formula & symmetry & case & theory & result \\
\hline
MgO (magnesium oxide) & - & (001) film, thickness ~10 Å, Ni replacing the outermost Mg atoms & optB86b-vdW & workfunction 4.7 eV \\
ordered Hf$_{0.5}$Ti$_{0.5}$B & Pmn2$_{1}$, orthorhombic & - & PBEsol & average volume per atom 12 Å³/atom \\